Simulation summary

compound, space group, case, theory, remark, result
Pd4Ag, #12, "In_Pd center (next to 4 Ag and 8 Pd), on 1 of 28 sublattice sites", DFT (PBEsol), doubtful: it relaxed to a cell whose proportions differ from the given one's by over 8%, density of states within about 0.4 eV of the Fermi level 1.300 states/eV per atom
TiNb2Mo3, #123, -, r2SCAN+rVV10, -, density of states within about 0.4 eV of the Fermi level 1.014 states/eV per atom
Pd3Pt3CoAl2, Cm, -, DFT (PBEsol), -, density of states within about 0.4 eV of the Fermi level 0.770 states/eV per atom; spin polarisation near the Fermi level -43.38 %; largest spin moment on one atom 1.620 μB; energy of mixing from Pd6CoAl2 and Pt6CoAl2 in the Fmmm structure -9.112 meV/atom
Mg3Ru, I4/mmm, "neutral Ru-on-Mg antisite (site 2 of 3), 32-atom cell", DFT (PBEsol), -, density of states within about 0.4 eV of the Fermi level 0.657 states/eV per atom